{"compound": "VNbCB", "space_group": "R3m", "method": "MACE-MPA-0 (machine-learned potential)", "second-order elastic constant C44 [GPa]": 215.1, "Poisson's ratio (Voigt–Reuss–Hill average)": 0.251, "longitudinal sound speed in the polycrystalline material [km s⁻¹]": 8.787, "vt (polycrystal) [km s⁻¹]": 5.066, "θD from elastic constants [K]": 761.9}
{"compound": "Ag₂CuAl", "space_group": "I4̄m2", "method": "r²SCAN", "second-order elastic constant C44 [GPa]": 54.68, "directionally averaged bare plasma frequency [eV]": 8.472, "Drude plasma frequency for light polarized in the basal plane [eV]": 8.847, "Drude plasma frequency for light polarized along c [eV]": 7.667, "product of resistivity and electron mean free path, averaged over directions [10⁻¹⁶ Ω m²]": 8.501, "product of resistivity and electron mean free path in the ab plane [10⁻¹⁶ Ω m²]": 7.905}